First-principles data

We ran HSE06 on r²SCAN geometries on an In atom (bonded to 6 O; 2.61 Å from the defect) at interstitial H (charge +1; as a hydroxyl; nearest metals In at 2.6 Å, In at 2.7 Å, In at 2.8 Å, In at 2.9 Å and In at 3.0 Å) in amorphous In-Zn-O with In:Zn = 5:1 (remark: such values missed their lab check, which had only other elements; a learned potential made the glass) and found that its C_Q(¹¹⁵In) is 256 MHz.
We ran r²SCAN-D4/SMD//B3LYP-D4 with no outer waters on the aqueous equilibrium [VO(H2O)5]²⁺ + NH2OH ⇌ [VO(NH2OH)(H2O)4]²⁺ + H2O (ligand, in any protonation state: hydroxylamine) (remark: the same calculation in ωB97M-V/SMD missed its lab check; the method's mean absolute error on like measurements is 10.1 log units) and found that its log K for binding at 25 °C is 7.2.
We ran r²SCAN on an O atom (neighbours Zn at 1.88 Å (which has 4 O), Zn at 1.96 Å (3 O), Ga at 1.98 Å (6 O), Zn at 2.09 Å (4 O); 2.62 Å from the defect) at interstitial H (charge -1; as H on metal; nearest metals Zn at 1.6 Å, Zn at 1.8 Å, Zn at 2.9 Å, In at 3.3 Å and Ga at 3.5 Å) in amorphous multicomponent oxide with In, Ga and Zn cations in a mole ratio of 1:2:1 (remark: such values missed their lab check; a learned potential made the glass; usually not the lowest form at this charge; includes a lasting rearrangement of the glass) and found that its ¹⁷O QCC (C_Q) is 2.44 MHz and its EFG asymmetry parameter η is 0.33.
We ran r²SCAN with semicore states on an O atom (bonded to 3 Ga at 1.87 to 1.90 Å) in amorphous In-Ga oxide (In:Ga = 1:2) (defect-free, quenched sample 6) (remark: such values missed their lab check; a learned potential made the glass) and found that its ¹⁷O QCC (C_Q) is 6.92 MHz.
When the reaction N-H* + WF6 → N-WF5* + HF (first ligand exchange) on (101̄0) surface of β-Si₃N₄ covered with NH₂ (4.5 nm⁻²) and NH (4.5 nm⁻²) (1.32 nm² supercell) is calculated with rev-vdW-DF2//r²SCAN+rVV10 (remark: r2SCAN+rVV10 missed its lab check on barriers; other bonds change too), the ΔE‡ relative to the adsorbed reactants is 0.83 eV, the relative energy of the TS (separated reactants = 0) is -0.20 eV, the reverse barrier height measured from the adsorbed product state is 1.07 eV and the overall Ea (max. rise from any state to a later state, incl. desorption) is 0.83 eV.
We ran DD-r²SCAN on Si on Hf's site in HfSiO4 in I41/amd (net spin 1 μB at charge -1 and 0 μB at charge -2) and found that its E(-/2-) - E_VBM is 6.44 eV and its E_CBM - E(-/2-) is 2.14 eV.
When hydrogen interstitial defect in a-In-W-O, In/W = 14/1 (EF at CBM, ½H₂ as reference state, 156-atom structure no. 2) is calculated with HISS (remark: a learned potential made the glass; the activation energy is too high, to judge by measurements on In-Ga-Zn oxides), the sum of the lowest formation energy and the long-range migration barrier, charge +1 is 0.34 eV.
We ran CCSD(T)//ωB97X-D3(BJ) on the gas-phase dissociative electron attachment e⁻ + CrO2Et2 → Cr(O)Et2 + O⁻ (remark: not checked against measurements; some of this molecule's thresholds have a large triples correction) and found that its 0 K thermochemical threshold energy is 4.38 eV.